We ran CCSD(T)//ωB97X-D3(BJ) on WOF3I + HI → WOF2I2 + HF (gas-phase protonolysis) (remark: the same calculation in ωB97M-V missed its lab check on transition metals' reaction enthalpies) and found that its heat of reaction ΔH at 298 K is 20.8 kJ/mol.
We ran r²SCAN+rVV10 on the reaction O-Ta(NMe2)4* + H2O → O-Ta(NMe2)3(OH)* + HNMe2 (co-reactant's ligand exchange; following O-H* + Ta(NMe2)5 → O-Ta(NMe2)4* + HNMe2; the grafted Ta is bonded to one O and one OH of the surface) on amorphous Ta2O5 surface with an OH density of 4.7 nm⁻² (periodic surface cell, 1.27 nm²) (remark: one patch of a glass that a learned potential made) and found that its R(Ta-O) in the transition-state geometry, new bond is 2.33 Å, its R(H-O) in the transition-state geometry, new bond is 1.66 Å, its R(H-N) in the transition-state geometry, new bond is 1.46 Å, its TS bond length of the shorter of the two O–H bonds that are cleaved is 0.99 Å, its transition-state interatomic distance of the O–H bond broken in the reaction, larger of two values is 1.09 Å and its TS bond length of the Ta–N bond that is cleaved is 2.18 Å.
When the cleavage by aqueous H3PO4 of the Si-O bond of the Si(OH)2-O unit in cyclic Si(OH)2O(SiH2O) (a model cluster for strained SiO2) (3 extra explicit H2O, [etchant] = 1 M, associative pathway) is calculated with LC-ωPBE-D3(BJ)/SMD//B3LYP-D4 (remark: this method missed its lab check; no saddle was found, so a constrained structure stands in for it), the ΔG_TS2 (Si-O breaking + 3 H transfers, T = 25 °C, relative to the free reactants) is 8.2 kJ/mol.
When ZnS in the cubic F-43m structure with 6.25% of the S atoms replaced by Cl (1.6×10²¹ cm⁻³) (periodic dopants in the neutral charge state, lattice vectors of the r2SCAN-relaxed undoped host, spin-orbit effects omitted) is calculated with HSE06 on r²SCAN geometries (remark: not checked against measurements), the number of free electrons per dopant atom is 1 and the computed undoped host band gap is 3.355 eV.
When an Mg atom occupying an Mo site in amorphous Mo2C (site average) is calculated with RPBE on r²SCAN geometries (remark: not checked against measurements; a learned potential made the glass), the substitutional defect formation energy (bulk Mg and bulk Mo reservoirs) is 0.74 eV.
When an O atom (neighbours Ga at 1.88 Å (which has 5 O), Ga at 1.96 Å (5 O), In at 2.19 Å (6 O), In at 2.33 Å (6 O)) in a-InGaO (In:Ga = 1:5) (undefected host, quenched structure no. 4, broadening width 1 eV, energies corrected to reproduce the experimental peak in ZnO) is calculated with LAK with a full core hole on r²SCAN geometries (remark: not checked against measurements; a learned potential made the glass), the O K-edge absorption cross section at the 1st of 3 peaks is 1.56 Mb, the X-ray absorption cross-section σ at the 2nd of 3 O K-edge peaks is 0.66 Mb and the oxygen K-edge X-ray absorption cross section at peak 3 of 3 is 0.68 Mb.
When Sn(NMe2)4 adsorbed on aminated monoclinic HfO2(001), with 3.8 bridging NH2 and 3.8 bridging OH per nm² (coverage 0.95 per nm², reacted: SnC8H25N4 (with H from the surface, on Hf and N)) is calculated with ωB97M-V//r²SCAN+rVV10 (remark: not checked against measurements; the surface is metastable, as it has a lower form; other products may be lower), the reactive chemisorption energy, gas-phase reference (negative = exothermic) is -1.62 eV.
We ran r²SCAN-D4//ωB97X-D3(BJ) on the reactant complex of the gas-phase protolysis Sc(Me-amd)Cp2 + N2H4 → Sc(NH2NH)Cp2 + HMe-amd (singlet; HMe-amd: N,N'-dimethylacetamidine, Me-amd: N,N'-dimethylacetamidinate) (remark: not checked against measurements) and found that its enthalpy at 298 K with respect to the infinitely separated reactants is -41.4 kJ/mol.